Computed values

Formula	Symmetry	System	Method	Remark	Result
RbBeAs	No. 187	-	GGA-PBEsol	-	elastic stiffness c33 71.82 GPa; elastic stiffness c44 18.10 GPa; Poisson's ratio (Voigt–Reuss–Hill average) 0.205; longitudinal sound speed in the polycrystalline material 4.526 km s⁻¹; polycrystalline transverse sound velocity 2.758 km s⁻¹; Debye temperature from elastic wave velocities 315.0 K
Ta3W2Ru	No. 35	-	r²SCAN+rVV10	-	density of states within about 0.2 eV of the Fermi energy 0.753 states/eV per atom
ordered Sc0.75Al0.25N	No. 65	-1.5% biaxial strain in the (001) plane	r²SCAN	-	strain energy E_s 8.138 meV atom⁻¹; ⟨σ_∥⟩ (tension positive) -7.927 GPa
CsNa2BiBr6	No. 146	+2.4% biaxial strain in the (0001) plane	GGA-PBEsol	without LO-TO splitting	ω_max(Γ) 162 cm-1
Nb2MoS6	No. 8	-	r²SCAN+D3(BJ)	-	formation energy -1.22 eV atom⁻¹
La2CoRh2Ni	No. 12	+1.6% uniaxial strain along [010]	r²SCAN+SOC	-	density of states within about 0.2 eV of the Fermi energy 0.718 states/eV per atom
Mg2SeTe	I-42d	at 6 GPa	r²SCAN	-	wavenumber of the lowest-lying optical phonon at the Brillouin zone centre (negative if imaginary) 50.27 cm-1; isotropic average of the lattice thermal conductivity tensor at 300 K 4.578 W/m·K; phonon thermal conductivity κ_ph in the plane normal to c at 300 K 4.666 W/m·K; lattice thermal conductivity κ_L along c at 300 K 4.401 W/m·K; isotropic average of the lattice thermal conductivity tensor at 300 K in the absence of isotopic disorder 4.697 W/m·K
ordered AlP0.625Sb0.375	No. 6	+0.75% biaxial strain in the (010) plane	HSE	without LO-TO splitting	ω_max(Γ) 447 cm-1
CsKIn2Pb2	No. 99	-	HISS	-	V/N 38.3 Å^3/atom
GaSb3STe5	No. 160	-	r²SCAN+rVV10	-	lattice constant a 4.148 Å; length of lattice vector c 59.82 Å; crystal density 6.175 g/cm³; avg. NN distance r_NN 2.894 Å; shortest Te–neighbor distance in the first coordination shell 2.757 Å; longest center-to-vertex distance in the Te coordination polyhedron 3.177 Å
AgAl4	No. 166	-1% uniaxial strain along [11-20]	PET-OMAD-S (machine-learned potential)	-	strain energy E_s 0.497 meV atom⁻¹; uniaxial stress σ (positive in tension) -0.995 GPa
CuAgAl2Br8	C2	-	BLYP	-	CBM effective mass 0.37 m_0